## Ru2Al3 (space group I4/mmm), Ga diffusing by the vacancy mechanism, substitutional on the Al site, paired with an Al vacancy, chemical potentials limited by the elemental phases or spontaneous vacancy formation, competing compounds neglected
PBEsol on r2SCAN geometries results
remark: the same calculation in r2SCAN missed its lab check; an upper bound; diffusion in real samples may be far faster
activation energy of diffusion with equilibrium vacancies (Ru-rich): 2.83 eV
activation energy of diffusion with equilibrium vacancies (Al-rich): 3.95 eV

## RuTi (space group Pm-3m), Ag diffusing by the vacancy mechanism, substitutional on the Ti site, paired with a Ti vacancy, chemical potentials limited by the elemental phases or spontaneous vacancy formation, competing compounds neglected
RPBE on r2SCAN geometries results
remark: the same calculation in r2SCAN missed its lab check; may not be converged with the cell's size; an upper bound; diffusion in real samples may be far faster
activation energy of diffusion with equilibrium vacancies (Ru-rich): 4.62 eV
activation energy of diffusion with equilibrium vacancies (Ti-rich): 6.10 eV

## Ni2Al3 (space group P-3m1), Li diffusing by the vacancy mechanism, substitutional on the Ni site, paired with a Ni vacancy, chemical potentials limited by the elemental phases or spontaneous vacancy formation, competing compounds neglected
RPBE on r2SCAN geometries results
remark: the same calculation in r2SCAN missed its lab check; the whole cell distorts, so it may depend on the cell's size; diffusion in real samples may be far faster
activation energy of diffusion with equilibrium vacancies (Ni-rich): 4.17 eV
activation energy of diffusion with equilibrium vacancies (Al-rich): 2.68 eV

## Ta2AlC (space group P6_3/mmc), Ir diffusing by the vacancy mechanism, substitutional on the Al site, paired with V_Al
optB86b-vdW on r2SCAN geometries results
remark: the same calculation in r2SCAN missed its lab check; diffusion in real samples may be far faster
activation energy of diffusion with equilibrium vacancies (against bulk Al): 3.77 eV